compound; symmetry; system; functional; result
Sr₂In₆Ga; No. 164; -; MACE-MPA-0 (machine-learned potential); "elastic constant C44 12.06 GPa; Hill-averaged Poisson ratio 0.342; longitudinal sound velocity vl (polycrystalline) 2.799 km s⁻¹; transverse sound velocity vt of the polycrystalline aggregate 1.371 km s⁻¹; θD from elastic constants 150.5 K"
HfWSe₂Te₂; No. 156; at 1.5 GPa; r2SCAN; D(E) averaged from about 0.2 eV below to about 0.2 eV above EF 0.264 states/eV per atom